Simulation summary

Task: estimate the DFT (PBEsol) result for the ordered W0.5Mo0.5Si2(1 0 0) surface (space group Cmmm) (9.1 Å slab) (remark: doubtful: it includes the strain energy of another functional's geometry).
Answer: γ_surf 2.5 J/m2

Q: What does r2SCAN meta-GGA give for the ZrTa3C4(0 1 0) surface (space group P2_1/m) (8.0 Å slab)?
A: The γ_surf is 3.5 J/m2.

Task: estimate the DFT (PBEsol) result for the (100) surface of CaAg (space group Cmcm) (4.1 Å film) (remark: doubtful: it includes the strain energy of another functional's geometry).
Answer: γ_surf 0.7 J/m2

Task: estimate the BLYP result for the (010) surface of Ca2PtZn (space group Amm2) (8.5 Å film).
Answer: γ_surf 0.8 J/m2

Task: estimate the DFT (PBE) result for the (101) surface of Ni3Zn2Al (space group P4/mmm) (8.0 Å film).
Answer: γ_surf 1.8 J/m2

Task: estimate the DFT (PBEsol) result for the dibarium nitride(11-20) surface (space group R-3m) (4.0 Å slab).
Answer: γ_surf 0.5 J/m2

Q: What does DFT (PBE) give for the Ba2ScCAs(11-20) surface (space group P-6m2) (8.3 Å slab)?
A: The γ_surf is 0.2 J/m2.

Q: What does MEAM (force field) give for the (110) surface of MnCoNi2 (space group Pmmm) (4.1 Å film) (remark: not the ground state)?
A: The γ_surf is 1.6 J/m2.